{"formula": "wurtzite AlN", "sg": "P63mc", "case": "B on Al's site next to a vacancy of Al, charge -1, spin 1, about C1 symmetry, nucleus: Al with 4 N at 1.87 to 1.95 Å, 1.95 Å from the atom with the most spin", "xc": "r²SCAN on HSE06 geometries", "remark": "the sign means little, as η is near 1", "quadrupole coupling eQVzz/h of ²⁷Al [MHz]": 5.51}